Relaxed structures from a DFT study of Ta on Al's site near the interface of amorphous Al2O3 on amorphous InGa3Zn2O8

They can include metastable forms and reference structures, such as a clean host or a free molecule. Learned potentials proposed many of the starting structures, and made any amorphous part.

A periodic cell (Al51Ga30In10O158TaZn20, charge +2), relaxed in r2SCAN:
270
Lattice="11 0 0 0 11 0 0 0 25.3497" pbc="T T T"
Ga 8.354 3.894 0.227
O 7.866 9.383 0.22
O 0.285 9.917 0.287
In 2.51 3.911 0.44
Zn 7.556 0.329 0.695
Zn 3.609 0.688 0.697
O 5.594 7.204 0.684
Ga 5.539 5.239 0.946
Ga 9.59 9.098 0.919
Ga 3.455 7.353 0.989
O 8.958 5.463 1.121
O 5.804 3.202 1.208
O 3.685 5.478 1.159
In 10.992 6.199 1.245
O 1.529 7.734 1.189
O 8.978 2.824 1.617
O 3.004 2.304 1.682
Zn 10.921 2.879 1.706
O 3.306 10.102 1.724
O 0.38 1.002 1.771
Zn 1.456 9.702 1.893
O 8.99 10.561 2.125
O 6.268 0.351 2.169
O 0.794 4.469 2.324
O 9.87 7.798 2.321
Ga 6.034 2.092 2.611
Zn 8.303 6.415 2.715
O 6.02 5.512 2.778
O 3.95 7.825 2.772
Ga 10.299 0.379 3.141
O 7.262 8.002 3.074
Zn 8.663 3.701 3.256
Ga 5.635 7.281 3.324
Ga 3.876 9.867 3.439
In 7.295 10.014 3.439
Ga 2.821 2.009 3.455
O 0.38 9.828 3.586
O 4.647 2.542 3.861
O 7.272 2.453 3.94
Zn 4.773 4.575 3.868
O 0.958 6.722 3.87
Ga 10.715 8.07 3.95
O 2.887 0.344 4.134
Ga 1.275 4.822 4.07
O 10.025 1.845 4.273
O 8.736 5.269 4.271
Zn 2.807 7.138 4.288
O 5.438 9.785 4.399
O 1.755 2.945 4.586
O 3.12 5.214 4.668
O 8.642 10.685 4.922
O 2.971 8.901 5.034
Zn 1.611 10.318 5.083
Ga 8.332 1.536 5.186
O 5.201 7.219 5.157
Ga 5.505 2.463 5.545
O 5.914 4.271 5.594
O 10.102 8.031 5.658
Zn 10.744 2.907 5.814
O 0.543 4.71 5.825
Ga 4.646 8.849 5.948
O 6.694 1.201 6.163
In 7.827 5.021 6.159
Zn 4.828 5.843 6.387
O 8.785 2.91 6.453
In 2.465 3.872 6.509
Zn 10.771 6.327 6.59
O 4.064 2.426 6.732
In 9.123 9.581 6.664
O 0.623 10.332 6.69
O 4.565 10.439 6.989
O 7.112 9.16 7.224
O 0.972 2.455 7.425
Ga 6.341 10.815 7.368
O 9.18 5.792 7.463
O 1.321 7.054 7.536
Zn 1.675 0.644 7.588
O 6.336 5.974 7.644
O 3.666 5.077 7.739
Ga 0.877 8.774 7.743
O 4.253 8.031 7.754
O 8.846 0.285 8.036
Ga 4.471 1.911 8.443
In 8.024 2.238 8.372
O 10.134 8.943 8.48
Zn 2.939 6.723 8.639
O 6.141 1.144 8.717
Ga 3.899 9.753 8.654
In 6.202 7.796 8.751
O 3.158 0.727 8.856
Ga 5.456 4.807 8.934
O 2.08 9.466 8.905
O 7.136 3.971 9.134
Ga 0.364 2.686 9.186
Zn 8.771 5.152 9.209
O 9.641 3.21 9.483
O 4.509 3.268 9.678
O 5.492 9.658 9.655
Ga 9.595 10.898 9.715
O 0.216 0.876 9.799
O 1.618 3.887 9.834
O 4.888 6.28 9.938
O 7.822 7.26 9.941
Ga 9.536 7.889 9.86
O 10.164 6.242 10.286
Zn 1.896 10.998 10.256
Zn 6.324 0.207 10.548
O 8.232 0.932 10.591
O 2.303 6.913 10.689
Ga 3.086 3.279 10.827
O 9.787 9.449 10.965
In 0.85 5.452 11.09
O 2.965 9.797 11.297
O 2.469 1.655 11.5
In 9.014 2.65 11.526
Zn 7.691 6.328 11.688
Ga 4.281 6.407 11.688
O 10.893 3.703 11.921
Ga 2.171 8.329 11.942
O 5.303 0.99 12.034
O 3.438 4.66 12.033
O 8.117 4.481 12.115
O 5.952 6.924 12.385
Zn 3.746 0.026 12.514
Ga 1.206 1.286 12.799
Ga 9.776 8.999 12.769
O 0.555 8.222 12.938
O 10.389 1.56 13.012
O 3.447 7.511 13.024
O 8.396 7.809 12.955
O 0.642 5.547 13.302
Ga 6.129 1.808 13.407
Ga 6.636 8.238 13.525
O 1.988 10.841 13.547
O 7.969 2.081 13.553
O 5.905 3.629 13.66
Ta 0.049 3.771 13.82
Al 7.651 4.137 13.777
Zn 4.065 4.156 13.751
O 6.503 10.042 13.795
O 1.624 2.669 13.948
Al 0.691 7.009 14.266
O 9.71 10.083 14.272
Ga 9.33 0.971 14.536
O 9.331 4.037 14.612
O 7.417 5.646 14.759
Al 3.743 7.542 14.839
O 4.186 5.724 15.006
O 5.516 1.362 15.148
O 5.749 7.642 15.123
O 10.27 7.274 15.237
O 3.417 9.301 15.186
O 2.076 6.85 15.278
Al 2.042 10.426 15.259
Al 6.449 10.829 15.346
O 10.564 2.119 15.639
O 3.333 3.45 15.56
O 0.924 4.325 15.652
Al 5.843 5.839 15.662
Al 8.7 6.516 15.736
Al 1.649 2.565 15.841
Al 2.584 5.19 15.848
Al 9.932 9.023 15.764
O 8.08 0.363 15.913
O 2.304 0.965 16.057
O 8.287 8.28 16.079
O 0.605 9.679 16.064
Al 4.831 2.701 16.207
Al 9.68 3.52 16.463
O 5.819 4.166 16.503
O 5.759 9.808 16.571
Al 6.638 8.252 16.791
O 8.992 5.168 16.895
Al 4.108 9.331 16.862
O 8.058 2.837 16.988
O 4.113 7.604 17.062
O 6.777 6.405 17.174
Al 7.324 4.435 17.404
Al 7.989 1.165 17.528
O 2.624 5.301 17.596
O 2.859 10.189 17.616
O 4.365 1.932 17.685
O 1.603 2.634 17.753
Al 1.109 9.614 17.833
Al 2.731 1.012 17.952
O 10.338 3.458 18.181
Al 2.917 6.965 18.177
O 1.466 7.937 18.227
O 10.312 9.128 18.281
O 6.588 0.58 18.379
O 9.464 0.835 18.444
Al 1.323 4.363 18.436
O 6.952 8.541 18.518
O 0.978 0.271 18.592
Al 10.998 1.839 18.595
O 0.196 5.71 18.592
Al 9.545 5.055 19.005
Al 7.342 6.844 18.983
Al 10.832 7.437 19
O 7.594 4.781 19.108
O 9.084 6.847 19.099
Al 5.202 1.527 19.241
Al 9.563 10.302 19.399
Al 6.445 9.997 19.539
O 4.722 9.353 19.552
O 3.435 0.928 19.689
O 3.532 6.782 19.794
O 6.047 2.884 20.146
O 1.997 4.267 20.121
O 6.03 6.432 20.102
O 0.571 1.953 20.273
O 8.076 10.214 20.262
Al 1.096 0.194 20.508
Al 6.211 4.681 20.554
Al 4.959 7.84 20.577
O 2.155 9.744 20.587
O 5.735 0.436 20.657
O 9.895 4.689 20.707
O 0.279 7.468 20.714
Al 3.848 10.449 20.696
O 10.538 10.403 20.823
Al 3.047 5.515 20.894
Al 1.42 3.044 21.302
O 4.469 4.593 21.409
O 6.359 8.74 21.366
Al 6.66 1.776 21.508
Al 0.154 5.817 21.606
Al 1.803 8.172 21.556
O 3.697 8.258 21.857
Al 7.727 9.637 21.904
O 8.339 2.362 21.952
O 7.271 4.887 22.034
O 1.915 6.284 21.991
Al 8.939 4.202 22.148
O 1.117 0.453 22.297
O 2.796 2.459 22.284
O 0.545 4.022 22.431
O 3.989 10.928 22.505
Al 10.723 10.226 22.626
Al 4.234 3.397 22.692
O 9.191 9.077 22.731
O 7.194 0.156 22.842
O 9.862 6.017 22.813
O 5.714 2.452 22.862
O 0.908 8.866 23.049
Al 2.586 0.84 23.082
Al 6.652 5.783 23.441
O 5.089 6.428 23.354
Al 8.573 1.457 23.484
Al 4.285 7.938 23.467
Al 5.465 10.84 23.523
Al 9.331 7.486 23.557
O 10.041 0.515 23.897
O 9.325 3.694 23.929
O 7.648 7.141 24.012
Al 0.086 3.986 24.095
O 5.506 9.152 24.064
O 4.119 3.51 24.448
O 2.973 8.049 24.631
O 2.164 0.569 24.73
Al 5.761 2.604 24.784
O 6.696 4.604 24.822
Al 1.14 8.412 24.789
O 5.179 0.871 24.918
O 7.581 1.944 24.883
O 0.97 5.191 25.006
O 10.348 7.723 24.994
O 0.575 2.621 25.105
Al 6.656 8.216 25.053
Al 0.459 0.775 25.256

A periodic cell (Al51Ga30In10O158TaZn20, charge +2), relaxed in r2SCAN:
270
Lattice="11 0 0 0 11 0 0 0 25.3497" pbc="T T T"
O 7.86 9.382 0.22
Ga 8.329 3.911 0.272
O 0.289 9.928 0.29
In 2.516 3.917 0.443
Zn 7.504 0.313 0.632
Zn 3.622 0.692 0.7
O 5.595 7.21 0.688
Ga 5.537 5.25 0.944
Ga 9.589 9.111 0.92
Ga 3.455 7.364 0.99
O 8.963 5.483 1.106
O 5.826 3.214 1.204
O 3.685 5.487 1.16
In -0.001 6.214 1.248
O 1.53 7.747 1.192
O 8.995 2.842 1.633
O 3.019 2.31 1.683
Zn 10.936 2.892 1.72
O 3.309 10.107 1.726
O 0.391 1.015 1.781
Zn 1.46 9.709 1.899
O 8.996 10.567 2.119
O 6.272 0.359 2.157
O 0.806 4.486 2.323
O 9.874 7.804 2.32
Ga 6.043 2.098 2.607
Zn 8.308 6.414 2.72
O 6.026 5.52 2.775
O 3.954 7.832 2.773
Ga 10.298 0.384 3.142
O 7.27 8.007 3.073
Zn 8.686 3.684 3.293
Ga 5.641 7.29 3.321
Ga 3.883 9.875 3.44
In 7.304 10.023 3.422
Ga 2.83 2.015 3.456
O 0.385 9.837 3.591
O 7.274 2.447 3.948
O 4.657 2.548 3.859
Zn 4.783 4.581 3.869
O 0.966 6.734 3.872
Ga 10.72 8.078 3.95
O 2.893 0.351 4.135
Ga 1.286 4.834 4.071
O 10.023 1.858 4.271
O 8.742 5.273 4.276
Zn 2.816 7.148 4.294
O 5.45 9.793 4.392
O 1.762 2.955 4.582
O 3.129 5.223 4.67
O 8.649 10.688 4.917
O 2.983 8.912 5.036
Zn 1.619 10.326 5.089
Ga 8.335 1.533 5.197
O 5.21 7.227 5.155
Ga 5.516 2.466 5.543
O 5.921 4.277 5.593
O 10.1 8.029 5.655
Zn 10.745 2.918 5.817
O 0.55 4.718 5.824
Ga 4.662 8.86 5.947
O 6.702 1.207 6.176
In 7.827 5.032 6.166
Zn 4.829 5.852 6.385
O 8.79 2.915 6.456
In 2.471 3.873 6.508
Zn 10.774 6.331 6.592
O 4.073 2.434 6.729
In 9.121 9.578 6.659
O 0.618 10.332 6.688
O 4.577 10.447 6.988
O 7.111 9.157 7.22
O 0.973 2.464 7.423
Ga 6.352 10.818 7.384
O 9.184 5.796 7.467
O 1.321 7.059 7.54
Zn 1.651 0.645 7.607
O 6.336 5.98 7.643
O 3.668 5.082 7.738
Ga 0.876 8.779 7.747
O 4.255 8.037 7.752
O 8.83 0.282 8.032
Ga 4.47 1.915 8.44
In 8.022 2.244 8.374
O 10.131 8.95 8.481
Zn 2.942 6.729 8.641
Ga 3.9 9.761 8.648
O 6.14 1.152 8.725
In 6.201 7.799 8.754
O 3.158 0.731 8.852
Ga 5.452 4.811 8.934
O 2.081 9.472 8.906
O 7.133 3.978 9.132
Ga 0.363 2.695 9.185
Zn 8.769 5.158 9.213
O 9.639 3.214 9.484
O 5.496 9.666 9.649
O 4.504 3.272 9.676
Ga 9.595 10.899 9.708
O 0.22 0.873 9.77
O 1.617 3.891 9.835
O 4.886 6.285 9.939
O 7.823 7.26 9.941
Ga 9.536 7.893 9.861
Zn 1.904 0.006 10.263
O 10.168 6.247 10.285
Zn 6.322 0.214 10.553
O 8.236 0.936 10.589
O 2.308 6.918 10.693
Ga 3.085 3.28 10.829
O 9.787 9.453 10.964
In 0.852 5.458 11.092
O 2.967 9.801 11.302
O 2.462 1.656 11.501
In 9.013 2.652 11.529
Zn 7.686 6.332 11.69
Ga 4.276 6.412 11.69
O 10.889 3.708 11.921
Ga 2.171 8.334 11.947
O 5.301 0.992 12.039
O 3.438 4.662 12.035
O 8.115 4.485 12.114
O 5.948 6.93 12.384
Zn 3.753 0.017 12.53
Ga 1.211 1.282 12.81
Ga 9.774 9.002 12.766
O 0.553 8.224 12.936
O 10.392 1.562 13.011
O 3.446 7.516 13.032
O 8.391 7.815 12.954
O 0.646 5.549 13.301
Ga 6.128 1.81 13.412
Ga 6.632 8.242 13.527
O 7.97 2.083 13.552
O 1.994 10.839 13.559
O 5.905 3.632 13.66
Ta 0.049 3.773 13.819
Al 7.65 4.141 13.776
Zn 4.065 4.16 13.754
O 6.495 10.046 13.799
O 1.626 2.674 13.949
Al 0.692 7.011 14.265
O 9.708 10.087 14.268
Ga 9.329 0.975 14.536
O 9.331 4.042 14.61
O 7.417 5.649 14.76
Al 3.743 7.548 14.85
O 4.185 5.728 15.008
O 5.75 7.644 15.127
O 5.515 1.365 15.152
O 10.268 7.277 15.232
O 3.423 9.306 15.197
O 2.074 6.855 15.282
Al 2.047 10.429 15.275
Al 6.445 10.832 15.352
O 10.564 2.123 15.636
O 3.332 3.454 15.562
O 0.922 4.33 15.652
Al 5.842 5.841 15.663
Al 8.699 6.519 15.736
Al 1.648 2.572 15.843
Al 2.582 5.194 15.849
Al 9.93 9.027 15.757
O 8.079 0.366 15.912
O 2.305 0.974 16.059
O 8.289 8.284 16.079
O 0.6 9.684 16.069
Al 4.828 2.704 16.213
Al 9.681 3.524 16.46
O 5.819 4.168 16.503
O 5.759 9.807 16.576
Al 6.641 8.253 16.792
O 8.994 5.173 16.896
Al 4.109 9.332 16.881
O 8.06 2.841 16.983
O 4.105 7.603 17.061
O 6.779 6.405 17.174
Al 7.324 4.437 17.403
Al 7.987 1.17 17.529
O 2.619 5.304 17.596
O 2.849 10.197 17.611
O 4.364 1.94 17.694
O 1.599 2.64 17.754
Al 1.1 9.621 17.839
Al 2.727 1.022 17.956
O 10.34 3.467 18.179
Al 2.907 6.967 18.177
O 1.461 7.946 18.237
O 10.308 9.136 18.296
O 6.586 0.585 18.375
O 9.462 0.844 18.445
Al 1.316 4.369 18.436
O 6.949 8.539 18.518
O 0.972 0.278 18.593
Al 10.995 1.845 18.596
O 0.195 5.723 18.587
Al 9.544 5.065 18.989
Al 7.334 6.843 18.987
Al 10.825 7.447 19.007
O 7.596 4.774 19.108
O 9.078 6.852 19.097
Al 5.206 1.535 19.251
Al 9.555 10.314 19.407
O 4.706 9.344 19.532
Al 6.435 9.991 19.538
O 3.412 0.942 19.693
O 3.523 6.782 19.792
O 1.991 4.274 20.123
O 6.019 6.416 20.096
O 6.064 2.859 20.18
O 0.565 1.962 20.274
O 8.065 10.233 20.263
Al 1.099 0.201 20.508
O 5.696 0.415 20.639
Al 6.211 4.661 20.556
Al 4.952 7.835 20.565
O 2.156 9.751 20.592
O 9.903 4.714 20.696
O 0.265 7.473 20.727
Al 3.855 10.463 20.686
O 10.535 10.416 20.828
Al 3.045 5.519 20.897
Al 1.422 3.046 21.3
O 6.361 8.729 21.338
O 4.466 4.594 21.409
Al 6.68 1.707 21.563
Al 0.153 5.823 21.608
Al 1.798 8.184 21.559
O 3.695 8.248 21.854
Al 7.703 9.66 21.909
O 8.358 2.387 21.951
O 7.275 4.903 22.033
O 1.909 6.287 21.995
Al 8.941 4.231 22.118
O 1.111 0.47 22.297
O 2.795 2.47 22.291
O 0.534 4.019 22.429
O 3.974 10.928 22.507
Al 10.71 10.252 22.631
Al 4.239 3.401 22.695
O 9.178 9.1 22.741
O 7.106 0.158 22.787
O 9.853 5.989 22.838
O 5.72 2.468 22.873
O 0.899 8.883 23.05
Al 2.582 0.848 23.081
Al 6.649 5.793 23.436
O 5.079 6.419 23.368
Al 4.277 7.931 23.465
Al 5.45 10.831 23.518
Al 8.754 1.733 23.565
Al 9.329 7.496 23.552
O 10.071 0.576 23.923
O 9.338 3.608 23.929
O 7.645 7.151 24.001
Al 0.104 4 24.098
O 5.495 9.143 24.064
O 4.123 3.513 24.454
O 2.966 8.052 24.629
O 2.176 0.58 24.734
Al 5.766 2.602 24.777
O 6.71 4.623 24.822
Al 1.137 8.426 24.788
O 5.2 0.863 24.927
O 7.588 1.969 24.89
O 0.974 5.211 25.004
O 10.346 7.734 24.99
Al 6.652 8.217 25.048
O 0.599 2.643 25.117
Al 0.477 0.787 25.271

A periodic cell (Al51Ga30In10O158TaZn20), relaxed in r2SCAN:
270
Lattice="11 0 0 0 11 0 0 0 25.3497" pbc="T T T"
O 7.87 9.383 0.185
Ga 8.33 3.93 0.265
O 0.288 9.921 0.267
In 2.504 3.91 0.459
O 5.574 7.195 0.633
Zn 7.566 0.328 0.658
Zn 3.62 0.674 0.708
Ga 5.525 5.24 0.944
Ga 9.59 9.103 0.907
Ga 3.456 7.368 0.981
O 3.675 5.487 1.139
O 8.974 5.498 1.076
O 5.814 3.21 1.191
O 1.532 7.75 1.173
In 0.017 6.208 1.266
O 9.002 2.843 1.594
O 3.017 2.29 1.673
Zn 10.937 2.86 1.738
O 3.316 10.06 1.687
O 0.379 0.983 1.783
Zn 1.451 9.724 1.895
O 6.274 0.355 2.135
O 8.997 10.572 2.081
O 0.841 4.454 2.287
O 9.872 7.806 2.3
Ga 6.043 2.094 2.601
Zn 8.305 6.409 2.705
O 6.021 5.519 2.762
O 3.961 7.807 2.764
O 7.256 8.014 2.99
Ga 10.275 0.364 3.174
Zn 8.735 3.657 3.295
Ga 5.648 7.286 3.339
Ga 3.882 9.835 3.414
In 7.306 10.022 3.42
Ga 2.838 2.003 3.455
O 0.387 9.822 3.58
O 0.959 6.709 3.79
O 4.659 2.533 3.851
O 7.295 2.455 3.899
Zn 4.799 4.574 3.89
Ga 10.719 8.059 3.938
O 2.893 0.318 4.085
Ga 1.294 4.805 4.053
O 10.014 1.912 4.224
O 8.744 5.275 4.243
Zn 2.799 7.128 4.287
O 5.453 9.746 4.358
O 1.766 2.943 4.567
O 3.124 5.22 4.648
O 8.725 10.704 4.845
O 2.998 8.887 5.016
Zn 1.635 10.304 5.082
Ga 8.321 1.54 5.175
O 5.245 7.199 5.161
Ga 5.479 2.439 5.562
O 5.912 4.247 5.589
O 10.097 8.015 5.633
Zn 10.727 2.914 5.83
O 0.534 4.719 5.789
Ga 4.683 8.839 5.944
O 6.674 1.139 6.078
In 7.837 5.025 6.145
O 8.76 2.914 6.437
Zn 4.847 5.833 6.407
In 2.45 3.89 6.527
Zn 10.781 6.332 6.595
In 9.14 9.587 6.645
O 4.027 2.402 6.726
O 0.654 10.33 6.689
O 4.58 10.435 6.968
O 7.113 9.142 7.16
O 0.963 2.461 7.402
Ga 6.365 10.809 7.372
Zn 1.729 0.676 7.526
O 9.194 5.785 7.457
O 1.347 7.054 7.507
O 6.367 5.943 7.647
O 3.676 5.077 7.746
O 4.286 8.019 7.731
Ga 0.896 8.774 7.752
O 8.816 0.278 8.02
Ga 4.465 1.912 8.446
In 8.035 2.263 8.386
O 10.147 8.94 8.471
Zn 2.961 6.733 8.631
Ga 3.92 9.747 8.638
O 6.149 1.165 8.684
In 6.237 7.791 8.735
O 3.165 0.703 8.855
O 2.116 9.404 8.931
Ga 5.493 4.8 8.971
Ga 0.381 2.671 9.182
O 7.168 3.983 9.237
Zn 8.796 5.167 9.213
O 9.666 3.228 9.469
O 5.527 9.666 9.619
O 4.527 3.261 9.688
Ga 9.585 10.901 9.71
O 0.212 0.873 9.821
O 1.647 3.872 9.819
O 4.917 6.29 9.939
Ga 9.557 7.891 9.863
O 7.842 7.252 9.951
Zn 1.878 10.955 10.232
O 10.197 6.246 10.29
Zn 6.336 0.216 10.536
O 8.228 0.943 10.594
O 2.364 6.928 10.714
Ga 3.101 3.27 10.835
O 9.79 9.446 10.972
In 0.894 5.453 11.059
O 2.981 9.807 11.313
O 2.482 1.648 11.523
In 8.99 2.687 11.494
Zn 7.675 6.328 11.693
Ga 4.257 6.43 11.675
O 10.909 3.706 11.9
O 5.32 1.005 12.036
O 3.435 4.669 12.037
Ga 2.174 8.35 11.965
O 8.133 4.501 12.174
O 5.934 6.934 12.396
Zn 3.723 0.089 12.488
Ga 1.167 1.275 12.771
Ga 9.766 8.997 12.764
O 10.358 1.606 13.041
O 8.387 7.803 12.996
O 0.556 8.229 12.965
O 3.433 7.512 13.063
O 0.663 5.538 13.31
Ga 6.12 1.814 13.423
Ga 6.62 8.244 13.527
O 7.95 2.107 13.633
O 1.952 10.845 13.555
O 5.896 3.635 13.704
Zn 4.059 4.167 13.748
Ta 0.046 3.772 13.788
Al 7.657 4.107 13.816
O 6.498 10.04 13.827
O 1.596 2.656 13.958
Al 0.696 7.002 14.266
O 9.697 10.091 14.274
Ga 9.319 0.982 14.558
O 9.358 4.051 14.647
O 7.415 5.617 14.806
Al 3.725 7.533 14.865
O 4.172 5.716 15.037
O 5.747 7.63 15.144
O 5.502 1.36 15.172
O 10.273 7.267 15.238
O 3.388 9.293 15.217
O 2.059 6.833 15.31
Al 2.017 10.423 15.254
Al 6.435 10.833 15.368
O 3.31 3.438 15.569
O 10.56 2.082 15.702
O 0.895 4.302 15.69
Al 5.832 5.826 15.679
Al 8.71 6.506 15.732
Al 9.92 9.018 15.734
Al 1.614 2.545 15.843
O 8.07 0.352 15.939
Al 2.562 5.167 15.86
O 2.292 0.951 16.072
O 8.291 8.265 16.098
O 0.584 9.676 16.083
Al 4.812 2.699 16.215
Al 9.714 3.536 16.463
O 5.806 4.155 16.536
O 5.742 9.8 16.586
Al 6.63 8.244 16.788
O 9.002 5.183 16.927
Al 4.09 9.328 16.883
O 8.08 2.851 16.994
O 4.094 7.6 17.076
O 6.759 6.395 17.199
Al 7.326 4.436 17.406
Al 7.987 1.178 17.533
O 2.605 5.29 17.609
O 2.848 10.188 17.65
O 4.353 1.932 17.701
O 1.597 2.621 17.767
Al 1.094 9.617 17.847
Al 2.719 1.014 17.959
O 10.361 3.479 18.196
Al 2.893 6.956 18.178
O 1.452 7.941 18.247
O 10.308 9.136 18.332
O 6.583 0.589 18.379
Al 1.286 4.358 18.432
O 9.452 0.853 18.467
O 6.941 8.538 18.518
O 0.96 0.27 18.603
Al 10.995 1.841 18.592
O 0.186 5.734 18.6
Al 9.535 5.072 18.99
Al 7.323 6.843 18.987
Al 10.814 7.452 19.021
O 7.593 4.765 19.116
O 9.065 6.856 19.123
Al 5.198 1.531 19.251
Al 9.55 10.321 19.42
O 4.704 9.338 19.544
Al 6.428 9.991 19.532
O 3.402 0.939 19.703
O 3.515 6.777 19.794
O 1.972 4.271 20.123
O 6.01 6.409 20.096
O 6.061 2.852 20.177
O 0.555 1.957 20.278
O 8.055 10.227 20.266
Al 1.091 0.2 20.512
Al 6.209 4.653 20.549
O 5.689 0.41 20.636
Al 4.947 7.828 20.571
O 2.143 9.746 20.592
O 9.9 4.707 20.694
O 0.259 7.471 20.738
Al 3.844 10.454 20.688
O 10.523 10.426 20.843
Al 3.036 5.509 20.889
Al 1.414 3.041 21.301
O 6.361 8.712 21.344
O 4.455 4.576 21.389
Al 6.674 1.698 21.562
Al 0.15 5.815 21.609
Al 1.794 8.181 21.562
O 8.352 2.38 21.945
O 3.687 8.256 21.851
Al 7.696 9.652 21.912
O 7.271 4.896 22.027
O 1.907 6.28 21.993
Al 8.937 4.229 22.116
O 1.111 0.469 22.3
O 2.789 2.467 22.289
O 0.529 4.016 22.43
O 3.968 10.925 22.503
Al 10.706 10.252 22.64
Al 4.233 3.4 22.692
O 9.175 9.094 22.737
O 7.092 0.15 22.777
O 9.839 5.985 22.827
O 5.715 2.47 22.864
O 0.898 8.882 23.044
Al 2.581 0.847 23.087
O 5.074 6.412 23.304
Al 6.642 5.791 23.428
Al 4.279 7.923 23.458
Al 5.443 10.827 23.519
Al 8.753 1.738 23.565
Al 9.324 7.49 23.551
O 10.063 0.574 23.916
O 9.335 3.603 23.916
O 7.636 7.15 23.988
Al 0.102 3.989 24.103
O 5.492 9.139 24.055
O 4.115 3.518 24.446
O 2.962 8.038 24.608
O 2.171 0.572 24.734
Al 5.756 2.595 24.774
O 6.707 4.623 24.81
Al 1.136 8.418 24.783
O 5.169 0.869 24.906
O 7.575 1.958 24.875
O 0.968 5.207 24.994
O 10.351 7.726 24.974
Al 6.653 8.22 25.045
O 0.592 2.627 25.111
Al 0.474 0.778 25.277
